First-principles data

reaction Ru(acac)3* → Ru(CH3C(O)CHC(CH2)O)(acac)2* + H* on Ru(0001) precovered with 3.8 NH per nm², 1.59 nm² cell, acac: acetylacetonate / r²SCAN+rVV10//rev-vdW-DF2 (remark: the same calculation in rev-vdW-DF2 missed its lab check on clean surfaces' barriers) / reaction barrier measured from the adsorbed reactant 0.02 eV / change in apparent activation energy relative to the clean surface, both measured from the gas phase 1.03 eV
reaction Mo(PhEt)2* → Mo(cyclo[C(CHCH3)CHCHCHCHCH])(PhEt)* + H* on Mo(110) precovered with 9.1 O per nm², 1.75 nm² cell, PhEt: ethylbenzene / rev-vdW-DF2 (remark: this method missed its lab check on clean surfaces' barriers; includes a transfer of charge that depends on the cell, and is probably overstated) / reaction barrier measured from the adsorbed reactant 0.70 eV